Computed values

We ran r2SCAN+rVV10 on the ligand transfer Cl* + HI → I* + HCl, which hands I to a top Hf atom (originally bonded to 4 O and 3 Cl) on chlorinated m-HfO₂(1̄11) with 9.2 Cl/nm² (1.31 nm² cell) (remark: includes the strain of a crowded layer) and found that its ZPE correction to the adsorption energy before reaction is 0.03 eV.
When an ordered monolayer of the amine C10H6F17N (R-NH2 → RNH2*, R = 1H,1H,2H,2H-perfluorodecyl) on bare rutile SnO2(110) (2.33 molecules per nm², 1 per cell) is calculated with optB88-vdW on rev-vdW-DF2 geometries (remark: this kind of calculation missed its lab check; sensitive to the slab's thickness; such changes were mostly too negative), the WF shift vs. uncoated substrate (flat-band vacuum-level step) is -1.42 eV.
When a Zn atom (bonded to 4 O; 3.62 Å from the defect) at interstitial H (charge -1; as H on metal; nearest metals Ga at 1.7 Å, In at 1.9 Å, In at 2.3 Å, Zn at 3.2 Å and Ga at 3.5 Å) in amorphous In-Ga-Zn oxide (In:Ga:Zn = 3:1:2) is calculated with LAK on r2SCAN geometries (remark: such values missed their lab check; a learned potential made the glass; usually not the lowest form at this charge), the ⁶⁷Zn C_Q is -15.0 MHz.
When a complex of a vacancy on the O sublattice and N at the O position in cubic indium oxide (net spin 0 μB at charge +3 and 1 μB at charge +2, in a metastable form at charge +2) is calculated with HISS (remark: one charge is never the lowest (negative U); the pair isn't bound at some charges; from an extrapolated curve; such barriers missed their lab check, and real ones can be far lower), the classical activation energy for electron capture at charge +3, from the CC diagram is 0.01 eV and the Eb (Marcus), electron capture, q = +3 is 0.02 eV.